Calculated properties

1T-palladium ditelluride by DFT (PBEsol) → average energy of the filled Pd d states -3.69 eV